Computed values

LDA+SOC gives tetragonal ScFeBC [#129] a calculated E_gap of 0.00 eV. DFT-HSE06 gives orthorhombic FeCo3Ge [#63] (at a pressure of 2 GPa) a calculated E_gap of 0.00 eV.